{"formula": "strontium lanthanum platinum phosphide (SrLaPt2P2)", "sg": "P-3m1", "case": "-1% biaxial strain in the (0001) plane", "xc": "PBEsol", "volume per atom [Å^3/atom]": 21}
{"formula": "Sb4Te2S", "sg": "R-3m", "xc": "r2SCAN+D3(BJ)", "heat of formation [eV per atom]": -0.1}